1. rhombohedral Ca3LaIn4 [R-3m]: r2SCAN+rVV10, from the optical spectrum free-carrier plasma frequency ωp 4.42 eV
2. tetragonal Nb3Si [I-4]: r2SCAN, from the optical spectrum free-carrier plasma frequency ωp 1.65 eV